PBE gives Lu2Ge2O5 in P-3m1 (at 4 GPa) an effective mass of electrons of 0.36 m0.
LDA gives ZrTaSiN in R3m a unit cell dimension a of 3.236 Å, a lattice constant c of 18.66 Å, a crystal density of 9.249 g/cm^3 and a ⟨d$_{NN}$⟩ of 2.294 Å.